DFT results

substrate-free TiO2 film (tetragonal rutile, P42/mnm) with (001) orientation and 3 layers of cations, no adsorbates, symmetry imposed by r²SCAN+rVV10 (remark: not checked against measurements; keeps its phase only while its symmetry is held) -> surface stress component parallel to the 4.58 Å lattice vector (positive = tensile) 2.16 N/m, surface stress f⊥ (perpendicular to the 4.58 Å cell edge, positive for tension) 2.16 N/m, magnitude of the surface stress fxy (x along the 4.58 Å cell edge) 2.44 N/m
the reaction Ir(MeCp)(chd)* + O* → Ir(cyclo[CH2CHCHCHCHCH])(MeCp)* + OH* on Ir(211), chd: 1,3-cyclohexadiene by harmonic transition-state theory on r²SCAN+rVV10//rev-vdW-DF2 (remark: the same calculation in rev-vdW-DF2 missed its lab check on barriers; a much lower path may exist) -> 200 °C forward rate constant per site at unit coverages, log10(k/s⁻¹) -5.8, 300 °C forward rate constant per site at unit coverages, log10(k/s⁻¹) -2.6, 400 °C forward rate constant per site at unit coverages, log10(k/s⁻¹) -0.4
Mo in Im-3m, Li in solid solution by optB86b-vdW on r²SCAN geometries (remark: the same calculation in r2SCAN missed its lab check on differences between solutes) -> equilibrium vacancy-mechanism diffusion activation energy Q, measured from its lowest-energy site 4.11 eV
polar orthorhombic (Pca21) Hf0.5Zr0.5O2 with Ga on 6.25% of the cation sites and compensating vacancies on 1.56% of the O sites, (001) film at -1% biaxial strain, one quasi-random Hf15Zr15Ga2O63 cell by r²SCAN+rVV10 -> density (ρ) 8.196 g/cc, effective IR-active phonon frequency 300 cm-1
amorphous Al2O3 surface with 7.2 OH groups per nm² after bis(tert-butylimido)bis(dimethylamido)molybdenum reacts with O-H* to form O-Mo(NtBu)2(NMe2)* and release dimethylamine, H2 adsorbed, lateral cell area: 2.22 nm² by r²SCAN+rVV10 (remark: one patch of a glass that a learned potential made; the precursor's own reaction is doubtful; the slab has a lower form) -> d_min(H_molecule–O_surface) 2.41 angstrom, net QTAIM (Bader) charge of the adsorbed species -0.01 e
Si(110):H with one Si–H bond per top-layer atom, reaction Si-H* + PH2(tBu) → Si-PH2* + isobutane (PH2(tBu) = (tert-butyl)phosphine), lateral cell area: 1.25 nm² by r²SCAN+rVV10 (remark: this method missed its lab check on barriers; from a constrained structure, not a true saddle) -> surface reaction barrier starting from the adsorbed state 3.59 eV, apparent activation energy relative to the separated reactants 3.29 eV
monoclinic (P21/c) ZrO2 with Y on 6.25% of the cation sites and compensating vacancies on 1.56% of the O sites, stress-free, one quasi-random Zr30Y2O63 cell by HSE06 on r²SCAN+rVV10 geometries (remark: not checked against measurements) -> calculated energy gap (counting any defect levels) 5.11 eV
N_O defect in a-In-Ga-Zn-O with a cation ratio of In:Ga:Zn = 1:4:1, on a threefold-coordinated O site with Ga neighbors at 1.85, 1.91 and 2.01 Å in the pristine host by DFT-HSE06 (remark: a learned potential made the glass; not checked against measurements, and a related check on crystals missed; one site in one model) -> trap level Et − Ev (1+/1-) 2.08 eV
Se–Hf pair (neutral atoms, isolated), energetically most favorable electronic state identified by scalar-relativistic r²SCAN -> E_HOMO at R = 1.4 Å -4.13 eV, E_HOMO at R = 1.5 Å -4.57 eV, E_HOMO at R = 1.6 Å -4.57 eV, E_HOMO at R = 1.8 Å -4.63 eV, E_HOMO at R = 2 Å -4.82 eV, E_HOMO at R = 2.2 Å -5.04 eV
H-terminated Ge(110), reaction H* + H* → H2(g) (recombinative desorption) at two top atoms that surface each other across a trough (Ge-H and Sn-H), 1.36 nm² slab cell by HSE06-D3(BJ)//r²SCAN+rVV10 (remark: not checked against measurements) -> reaction energy including product desorption 1.44 eV, reaction energy ΔE before by-product desorption, products adsorbed 1.36 eV, energy needed to release the adsorbed product into the gas phase 0.08 eV
SnCa2Ge2 in P4/mbm, crystal structure from r2SCAN by HSE06 + Boltzmann transport with a constant mean free path (remark: not checked against measurements) -> transverse ordinary magnetoresistance Δρ/ρ0 (three-axis mean, B × mean free path = 100 T·nm) 2.0 %, transverse ordinary magnetoresistance Δρ/ρ0 (three-axis mean, B × mean free path = 1000 T·nm) 44 %, orbital contribution to the longitudinal magnetoresistance at Bλ = 100 T nm, averaged over x, y and z 0.67 %, orbital contribution to the longitudinal magnetoresistance at Bλ = 1000 T nm, averaged over x, y and z 14 %
dissociative electron attachment to gas-phase TaHCl2 yielding TaCl2⁻ + H by ωB97M-V//ωB97X-D3(BJ) (remark: not checked against measurements; a ground state's spin is unsure) -> thermodynamic threshold energy at 0 K 1.45 eV
non-crystalline In-Ga oxide of metal composition In:Ga = 1:1, O atom (bonded to 3 In and 1 Ga; to 2 In and 1 Ga without the defect; 3.76 Å from the defect) at interstitial H (charge -1; as H on metal; nearest metals Ga at 1.8 Å, In at 2.0 Å, In at 2.7 Å, In at 3.1 Å and In at 3.4 Å) by HSE06 on r²SCAN geometries (remark: such values missed their lab check; a learned potential made the glass; usually not the lowest form at this charge; includes a lasting rearrangement of the glass; the sign means little, as η is near 1) -> ¹⁷O quadrupole coupling C_Q (eQV_zz/h) 3.12 MHz
near-interface V_N, SiO2 on the polar faces of Al0.25Ga0.75N, 1.3 Å into the Al0.25Ga0.75N from interface 1, the metal face, (0001), of Al0.25Ga0.75N against SiO2, total charge +1, reaction: the N vacancy + H2 → 2 H on its cations by HISS + transition-state theory with a kT/h prefactor (remark: one path at one site in one model; not checked against measurements) -> log10 of the ZPE-corrected forward rate constant in s⁻¹ at 125 °C -2.6, log10 of the ZPE-corrected forward rate constant in s⁻¹ at 400 °C 4.0, log10 kr (s⁻¹, ZPE-corrected, T = 125 °C) -10.6, log10 kr (s⁻¹, ZPE-corrected, T = 400 °C) -0.8
Ru(0001), with a quarter layer of O in hcp hollows (2×2), C atom (bonded to 3 H and C; 2.1 Å above the adsorbate-free surface's top heavy atom) of intact adsorbed acetylacetone (enol), coverage 0.99 per nm² by PBEsol ΔSCF on r²SCAN+rVV10 geometries (remark: not checked against measurements) -> core-level C 1s binding-energy shift (relative to C bonded to 3 H and C in gaseous Hacac, 1.50 Å from its heavy neighbour, after adding the adsorbate-free surface's work function) -1.01 eV
(40-41) twin interface in TaN (WC type) by DFT-PBEsol (remark: not checked against measurements; a lower structure may exist) -> work of separation into two free surfaces 3.73 J m-2
outward diffusion of O at the Rh(111) surface, the most weakly bound atom of an adsorbed layer of 10.6 O atoms/nm² (6 per cell), with the others left on the surface, from its most stable site 2.15 to 4.3 Å deep to that up to 2.15 Å deep by rev-vdW-DF2 (remark: not checked against measurements) -> overall activation energy (no ZPE) 1.53 eV, ZPE correction to Ea -0.02 eV, attempt frequency ν0 (T = 300 °C) 8.1e+12 s⁻¹
subsurface O interstitial in Pd(111), O: 1.7 at./nm², strongest-binding site ≤ 2.15 Å deep by rev-vdW-DF2 -> lowest of three vibrational eigenfrequencies with only the O atom free to move 417 cm-1, middle of the three vibrational frequencies of O (host atoms fixed) 418 cm-1, largest of the three oxygen vibration frequencies in the rigid-lattice approximation 473 cm-1
an O vacancy in amorphous Ga-Zn oxide (Ga:Zn = 1:5), mean over samples by DD-PBE0 + transition-state theory with r²SCAN prefactors (remark: a learned potential made the glass; not checked against measurements) -> Ea of defect diffusion in charge state +2, 100–400 °C 1.53 eV
Li–O pair (neutral atoms, isolated), vs. Ecm, classical scattering on the repulsive part of V(r), lowest state found by scalar-relativistic MP2 (remark: not checked against measurements) -> diffusion cross section at 100 eV 0.806 Å², diffusion cross section at 300 eV 0.352 Å², diffusion cross section at 1000 eV 0.123 Å², diffusion cross section at 3000 eV 0.0354 Å²
gaseous SnCl(NMe2), name: chloro(dimethylamido)tin by ωB97X-D3(BJ) -> ZPE 2.273 eV
SiF2I2_ads → SiF2I_ads + I_ads on silicon-terminated TiSi2(111) with the C54 structure by harmonic transition-state theory on RPBE//rev-vdW-DF2 -> base-10 logarithm of the per-site reverse rate constant in s⁻¹ at 300 °C and unit coverages 1.9, log10 of the reaction probability per incident gas molecule at 300 °C -10.2
amorphous multicomponent oxide with In, Ga and Zn cations in a mole ratio of 2:3:1, O atom (bonded to 3 Ga; 3.78 Å from the defect) at interstitial H (charge +1; as a hydroxyl; nearest metals Ga at 2.4 Å, In at 2.6 Å, In at 2.9 Å, Zn at 3.0 Å and Ga at 3.1 Å) by DFT-r2SCAN (remark: such values missed their lab check; a learned potential made the glass; includes a lasting rearrangement of the glass) -> ¹⁷O quadrupole coupling C_Q (eQV_zz/h) 5.85 MHz, quadrupolar asymmetry 0.42
AlN(0001), with NH2 on three in four of the top Al atoms and NH3 on the rest, C atom (bonded to 3 H and Ga; one of 3 alike) of intact adsorbed GaMe3, coverage 1.00 per nm² by r²SCAN ΔSCF on r²SCAN+rVV10 geometries (remark: its lab check passed, but had no case like this; the slab has an unscreened polarization field; the slab's own field lowers the top's lines by roughly 0.55 eV against the substrate's) -> carbon 1s ionisation energy referred to the adsorbate-free surface's vacuum level after calibration against a single measured line 287.46 eV